reaction Ir(Me-amd)* → Ir* + Me-amd* on Ir(111), Me-amd: N,N'-dimethylacetamidinate; harmonic transition-state theory on r²SCAN+rVV10//rev-vdW-DF2 (remark: the same calculation in rev-vdW-DF2 missed its lab check on barriers); base-10 logarithm of the forward reaction rate constant in s⁻¹ at 200 °C 5.0; base-10 logarithm of the forward reaction rate constant in s⁻¹ at 300 °C 6.0; base-10 logarithm of the forward reaction rate constant in s⁻¹ at 400 °C 6.8; 300 °C reverse rate constant per site at unit coverages, log10(k/s⁻¹) 9.5
hydrogen abstraction from CH₃CH₂OH* by hfac* yielding CH₃CH₂O* and Hhfac* on the (111) face of rhodium, Hhfac: hexafluoroacetylacetone (enol), hfac: hexafluoroacetylacetonate; harmonic transition-state theory on optB88-vdW//rev-vdW-DF2 (remark: the same calculation in rev-vdW-DF2 missed its lab check on barriers; a lower minimum lies just before the saddle); log10 of the forward rate coefficient in s⁻¹ per surface site at 200 °C, for unit coverages of the reactants 10.9; log10 of the forward rate coefficient in s⁻¹ per surface site at 300 °C, for unit coverages of the reactants 11.0; log10 of the forward rate coefficient in s⁻¹ per surface site at 400 °C, for unit coverages of the reactants 11.0
CH₃OH(ads) → CH₃(ads) + OH(ads) on Al₃Ta(110) with Al termination; harmonic transition-state theory on rev-vdW-DF2 (remark: this method missed its lab check on barriers; a structure isn't fully relaxed; the program warned about an electronic state); base-10 logarithm of the forward reaction rate constant in s⁻¹ at 200 °C 5.4; base-10 logarithm of the forward reaction rate constant in s⁻¹ at 300 °C 6.9; base-10 logarithm of the forward reaction rate constant in s⁻¹ at 400 °C 8.0; 300 °C reverse rate constant per site at unit coverages, log10(k/s⁻¹) -8.0; log10 γ at 300 °C, γ = reaction probability per gas-surface collision -3.2
SiH₃N(CH₃)₂(ads) → SiH₂N(CH₃)₂(ads) + H(ads) on Si-terminated TaSi₂(101̄2); harmonic transition-state theory on r²SCAN+rVV10//rev-vdW-DF2 (remark: the same calculation in rev-vdW-DF2 missed its lab check on barriers); base-10 logarithm of the forward reaction rate constant in s⁻¹ at 200 °C 12.7; base-10 logarithm of the forward reaction rate constant in s⁻¹ at 300 °C 12.8; base-10 logarithm of the forward reaction rate constant in s⁻¹ at 400 °C 12.9; 300 °C reverse rate constant per site at unit coverages, log10(k/s⁻¹) 7.9; log10 γ at 300 °C, γ = reaction probability per gas-surface collision 0.0
CH₃CH₂CH₃* → CH₃CH₂CH₂* + H* on Ru(101̄5); harmonic transition-state theory on r²SCAN+rVV10//rev-vdW-DF2 (remark: the same calculation in rev-vdW-DF2 missed its lab check on barriers); base-10 logarithm of the forward reaction rate constant in s⁻¹ at 200 °C 8.5; base-10 logarithm of the forward reaction rate constant in s⁻¹ at 300 °C 9.2; base-10 logarithm of the forward reaction rate constant in s⁻¹ at 400 °C 9.6; 300 °C reverse rate constant per site at unit coverages, log10(k/s⁻¹) 4.7; log10 γ at 300 °C, γ = reaction probability per gas-surface collision 0.0
the reaction Si2H6* + Cl* → SiH3SiH2* + HCl* on Mo(110) precovered with 8.9 Cl per nm², 1.12 nm² cell; harmonic transition-state theory on rev-vdW-DF2 (remark: this method missed its lab check on clean surfaces' barriers; an adsorbed state may be short-lived; the layer rearranges into a higher form than its reference, and a lower one may exist; only an estimate, as no saddle converged); log10 of the forward rate coefficient in s⁻¹ per surface site at 200 °C, for unit coverages of the reactants -4.9; log10 of the forward rate coefficient in s⁻¹ per surface site at 300 °C, for unit coverages of the reactants -2.0; log10 of the forward rate coefficient in s⁻¹ per surface site at 400 °C, for unit coverages of the reactants 0.0; 300 °C reverse rate constant per site at unit coverages, log10(k/s⁻¹) 3.4
the reaction TiBr4* + H* → TiBr3* + HBr* on N/Ti-terminated TiN(100); harmonic transition-state theory on RPBE//rev-vdW-DF2 (remark: freeing the products takes more than this barrier; only an estimate, as no saddle converged; a reactant or product has no intact minimum); log10 of the forward rate coefficient in s⁻¹ per surface site at 200 °C, for unit coverages of the reactants -5.8; log10 of the forward rate coefficient in s⁻¹ per surface site at 300 °C, for unit coverages of the reactants -2.4; log10 of the forward rate coefficient in s⁻¹ per surface site at 400 °C, for unit coverages of the reactants 0.1
the reaction MoOI* → MoO* + I* on Si-terminated tetragonal MoSi2(112); harmonic transition-state theory on optB88-vdW//rev-vdW-DF2 (remark: the same calculation in rev-vdW-DF2 missed its lab check on barriers); base-10 logarithm of the forward reaction rate constant in s⁻¹ at 200 °C 7.2; base-10 logarithm of the forward reaction rate constant in s⁻¹ at 300 °C 8.1; base-10 logarithm of the forward reaction rate constant in s⁻¹ at 400 °C 8.7; 300 °C reverse rate constant per site at unit coverages, log10(k/s⁻¹) 10.6
reaction Cu(Me-amd)* → Cu* + Me-amd* on Al-terminated θ-CuAl2(001), Me-amd: N,N'-dimethylacetamidinate; harmonic transition-state theory on r²SCAN+rVV10//rev-vdW-DF2 (remark: the same calculation in rev-vdW-DF2 missed its lab check on barriers; no saddle, as the path falls straight to the products); base-10 logarithm of the forward reaction rate constant in s⁻¹ at 200 °C 7.1; base-10 logarithm of the forward reaction rate constant in s⁻¹ at 300 °C 7.9; base-10 logarithm of the forward reaction rate constant in s⁻¹ at 400 °C 8.4; log10 γ at 300 °C, γ = reaction probability per gas-surface collision 0.0
breakup of surface-bound Al(N(CH₃)₂)Cl₂ into surface-bound Al(N(CH₃)₂)Cl and one Cl adatom on aluminum-terminated gamma-TiAl(110); harmonic transition-state theory on RPBE//rev-vdW-DF2; base-10 logarithm of the forward reaction rate constant in s⁻¹ at 200 °C 10.3; base-10 logarithm of the forward reaction rate constant in s⁻¹ at 300 °C 10.8; base-10 logarithm of the forward reaction rate constant in s⁻¹ at 400 °C 11.1; 300 °C reverse rate constant per site at unit coverages, log10(k/s⁻¹) 11.2; log10 γ at 300 °C, γ = reaction probability per gas-surface collision 0.0
formation of MoOCl₂* and Cl* from MoOCl₃* on the Mo/N-terminated β-Mo₂N(001) slab; harmonic transition-state theory on optB88-vdW//rev-vdW-DF2 (remark: the same calculation in rev-vdW-DF2 missed its lab check on barriers; it probably has a faster way to split); base-10 logarithm of the forward reaction rate constant in s⁻¹ at 200 °C 9.0; base-10 logarithm of the forward reaction rate constant in s⁻¹ at 300 °C 9.7; base-10 logarithm of the forward reaction rate constant in s⁻¹ at 400 °C 10.2; 300 °C reverse rate constant per site at unit coverages, log10(k/s⁻¹) 10.3; log10 γ at 300 °C, γ = reaction probability per gas-surface collision 0.0
the reaction CH2OH* → CHOH* + H* on Si-terminated C54-TiSi2(111); harmonic transition-state theory on rev-vdW-DF2 (remark: this method missed its lab check on barriers); base-10 logarithm of the forward reaction rate constant in s⁻¹ at 200 °C 5.3; base-10 logarithm of the forward reaction rate constant in s⁻¹ at 300 °C 6.7; base-10 logarithm of the forward reaction rate constant in s⁻¹ at 400 °C 7.6; 300 °C reverse rate constant per site at unit coverages, log10(k/s⁻¹) 9.9
H abstraction from SiH₂N(C(CH₃)(NCH₃))(CH₃)* by the Si-terminated IrSi(011) surface (lattice constants b < a < c) to give SiHN(C(CH₃)(NCH₃))(CH₃)* and H*; harmonic transition-state theory on rev-vdW-DF2 (remark: this method missed its lab check on barriers; the saddle has no imaginary mode on a rigid slab; the barrier may be too low, as DFT didn't follow the whole path); base-10 logarithm of the forward reaction rate constant in s⁻¹ at 200 °C 10.3; base-10 logarithm of the forward reaction rate constant in s⁻¹ at 300 °C 10.8; base-10 logarithm of the forward reaction rate constant in s⁻¹ at 400 °C 11.2; 300 °C reverse rate constant per site at unit coverages, log10(k/s⁻¹) 6.6
bond-breaking step that turns adsorbed SiF₂N(CH₃)₂ into adsorbed SiFN(CH₃)₂ plus fluorine adatom on Co/Si-terminated CoSi(100); harmonic transition-state theory on r²SCAN+rVV10//rev-vdW-DF2 (remark: the same calculation in rev-vdW-DF2 missed its lab check on barriers; the slab's lower magnetic state isn't used); base-10 logarithm of the forward reaction rate constant in s⁻¹ at 200 °C 1.0; base-10 logarithm of the forward reaction rate constant in s⁻¹ at 300 °C 3.0; base-10 logarithm of the forward reaction rate constant in s⁻¹ at 400 °C 4.5; 300 °C reverse rate constant per site at unit coverages, log10(k/s⁻¹) 9.4
conversion of Sc(CH₃CH(CH₂)CH₃)I2 + H to ScI₂ + CH₃CH(CH₃)CH₃ (all species adsorbed) on the Al/Sc termination of Al₃Sc(111); harmonic transition-state theory on optB88-vdW//rev-vdW-DF2 (remark: the same calculation in rev-vdW-DF2 missed its lab check on barriers; the saddle is only one stage's, and another may be higher; DFT didn't follow the whole path); log10 of the forward rate coefficient in s⁻¹ per surface site at 200 °C, for unit coverages of the reactants 4.4; log10 of the forward rate coefficient in s⁻¹ per surface site at 300 °C, for unit coverages of the reactants 6.0; log10 of the forward rate coefficient in s⁻¹ per surface site at 400 °C, for unit coverages of the reactants 7.1; 300 °C reverse rate constant per site at unit coverages, log10(k/s⁻¹) 7.0
CH₂CO* → CH₂* + CO* over Ni-terminated δ-Ni₂Si (100) (b < a < c); harmonic transition-state theory on r²SCAN+rVV10//rev-vdW-DF2 (remark: the same calculation in rev-vdW-DF2 missed its lab check on barriers); base-10 logarithm of the forward reaction rate constant in s⁻¹ at 200 °C 11.4; base-10 logarithm of the forward reaction rate constant in s⁻¹ at 300 °C 11.7; base-10 logarithm of the forward reaction rate constant in s⁻¹ at 400 °C 11.9; 300 °C reverse rate constant per site at unit coverages, log10(k/s⁻¹) 5.7; log10 γ at 300 °C, γ = reaction probability per gas-surface collision 0.0
scission of surface-bound CH₃CH into surface-bound CH₃ and CH on Co(0001); harmonic transition-state theory on RPBE//rev-vdW-DF2; base-10 logarithm of the forward reaction rate constant in s⁻¹ at 200 °C 1.3; base-10 logarithm of the forward reaction rate constant in s⁻¹ at 300 °C 3.4; base-10 logarithm of the forward reaction rate constant in s⁻¹ at 400 °C 4.8; 300 °C reverse rate constant per site at unit coverages, log10(k/s⁻¹) 3.8
surface step Rh(CH₂CHCH₂)₃* + H* → Rh(CH₂CHCH₂)₂* + CH₃CHCH₂* on the Al/Rh-terminated (110) face of RhAl; harmonic transition-state theory on RPBE//rev-vdW-DF2 (remark: the saddle is only one stage's, and another may be higher; DFT didn't follow the whole path); log10 of the forward rate coefficient in s⁻¹ per surface site at 200 °C, for unit coverages of the reactants 8.7; log10 of the forward rate coefficient in s⁻¹ per surface site at 300 °C, for unit coverages of the reactants 9.6; log10 of the forward rate coefficient in s⁻¹ per surface site at 400 °C, for unit coverages of the reactants 10.2; 300 °C reverse rate constant per site at unit coverages, log10(k/s⁻¹) -3.2